According to r2SCAN meta-GGA, the (103) surface of Fe3Co3Rh2 in P4/mmm has a surface energy γ of 2.44 J m-2.
According to r2SCAN meta-GGA, the (111) surface of BeCr2S4 in Fd-3m has a surface energy γ of 1.04 J m-2.
According to r2SCAN meta-GGA, Ni2Cu3Zn4Ga(001) surface in P4/mmm (without spin polarization) has a surface energy γ of 1.56 J m-2.
At the r2SCAN meta-GGA level, the (103) surface of Tm2BiO2 in I4/mmm shows a surface energy γ of 0.91 J m-2.
At the r2SCAN+rVV10 level, the (110) surface of FeSeS in Pmn21 (no spin) shows a surface energy γ of 1.11 J m-2.
According to r2SCAN meta-GGA, Ca3YPd4(211) surface in Im-3m has a surface energy γ of 0.91 J m-2.
At the r2SCAN meta-GGA level, LiFe2Ru6Al3(150) surface in Immm shows a surface energy γ of 2.51 J m-2.
At the r2SCAN meta-GGA level, Mg2TiO3(20-21) surface in P63/mmc (remark: may be polar) shows a surface energy γ of 1.61 J m-2.
According to r2SCAN meta-GGA, YbW4C4(110) surface in I4/m has a surface energy γ of 2.21 J m-2.
At the r2SCAN meta-GGA level, Ba2BiNbO6(10-14) surface in R-3 shows a surface energy γ of 0.64 J m-2.
According to r2SCAN meta-GGA, HgTiMoO6(010) surface in Pbcn has a surface energy γ of 0.28 J m-2.
At the r2SCAN meta-GGA level, ReP3(011) surface in Pnma shows a surface energy γ of 1.26 J m-2.
According to r2SCAN meta-GGA, Ta2ZnGa5(112) surface in P-4m2 has a surface energy γ of 1.62 J m-2.
At the r2SCAN+D4 level, W2Si3As3SeS3(11-25) surface in P-6 (remark: may be polar) shows a surface energy γ of 0.98 J m-2.
According to r2SCAN+U, olivine LiNiAsO4(011) surface has a surface energy γ of 0.97 J m-2.
According to r2SCAN meta-GGA, Nb5TcNi2B6(013) surface in Amm2 (without spin polarization) has a surface energy γ of 2.95 J m-2.
According to r2SCAN meta-GGA, CaV2O6(100) surface in C2/m has a surface energy γ of 0.64 J m-2.
According to r2SCAN meta-GGA, Sc2InS4(100) surface in Fd-3m has a surface energy γ of 0.41 J m-2.
At the r2SCAN meta-GGA level, the (0001) surface of GeSiTe2 in R3m (remark: may be polar) shows a surface energy γ of 0.17 J m-2.
According to r2SCAN+rVV10, In4Se3S2(201) surface in C2/m has a surface energy γ of 0.37 J m-2.
At the r2SCAN meta-GGA level, perovskite CaIrO3(010) surface shows a surface energy γ of 1.42 J m-2.
According to DFT (PBEsol), the (01-18) surface of Sc2SiBSe in R3m has a surface energy γ of 1.23 J m-2.
According to r2SCAN meta-GGA, Sc4As3Te(0001) surface in P63/mmc has a surface energy γ of 0.99 J m-2.
At the r2SCAN meta-GGA level, HfZr5N8(20-3) surface in Cm (remark: may be polar) shows a surface energy γ of 1.76 J m-2.
According to r2SCAN meta-GGA, D03 Fe3Co(211) surface in Fm-3m has a surface energy γ of 2.79 J m-2.
At the r2SCAN+U level, Mo2O3(01-12) surface in R-3c shows a surface energy γ of 1.54 J m-2.
According to r2SCAN meta-GGA, Nb2ReO3(100) surface in P4/mmm has a surface energy γ of 1.26 J m-2.
According to r2SCAN+rVV10, W2Se3S(0001) surface in P63/mmc has a surface energy γ of 0.19 J m-2.
At the r2SCAN meta-GGA level, chalcopyrite MgSnSb2(110) surface shows a surface energy γ of 0.51 J m-2.
At the r2SCAN meta-GGA level, tetragonal PbTiO3(102) surface in P4mm shows a surface energy γ of 0.84 J m-2.
According to r2SCAN meta-GGA, Ti4B2N3(01-12) surface in P-3m1 has a surface energy γ of 2.20 J m-2.
At the r2SCAN+rVV10 level, LiAlTe2(101) surface in I-42d shows a surface energy γ of 0.50 J m-2.